Calculated properties

β-silicon nitride, complex of a Ti-on-Si substitution and a Mg-on-Si substitution, net spin 0 μB at charge 0 and 1 μB at charge -1, in a metastable form at charge -1 | DD-r2SCAN (remark: one vibration describes it poorly; the carrier changes its orbital on the way; such barriers missed their lab check, and real ones can be far lower) | classical barrier for hole capture at charge state -1 (configuration-coordinate diagram) 0.15 eV
wurtzite ZnO with Na on 25% of the cation sites and In on 25% of the cation sites, stress-free, one quasi-random Zn24Na12In12O48 cell | r2SCAN+rVV10 | effective coordination number of O 3.8 | mean bond length at O sites 2.047 Å